First-principles data

r2SCAN ΔSCF on r2SCAN+rVV10 geometries run on GaN(10-10), with one NH2 on each top Ga and one H on each top N, C atom (in C2H3O2, which has no bond to the surface; bonded to 2 O and C) of reacted acetic acid (split into C2H3O2 (with no bond to the surface) and H (on N)), coverage 1.01 per nm² (remark: its lab check passed, but had no case like this; other products may be lower) finished: C 1s binding energy (referenced to the vacuum level of the adsorbate-free surface, calibrated to one measured line) = 292.06 eV